Simulation summary

* CsKBi2O6 [Fm-3m, no. 225]: PBE+D3(BJ) (remark: doubtful: the cell and its end members may not have kept one structure) mixing energy relative to CsBiO3 and KBiO3 in the Pm-3m structure 9.782 meV atom⁻¹